Computed values

crystal & symmetry & case & method & remark & line energy of an isolated step (extrapolated from terraces 5.8 to 12.4 Å wide) [meV/Å] \\
\hline
Cu & Fm-3m & close-packed ledge of type A, with a fourfold microfacet, on (111)-oriented surfaces, unreconstructed, one layer high & LDA on rescaled PBEsol geometries & the same calculation in r2SCAN+rVV10 missed its lab check & 134.9 \\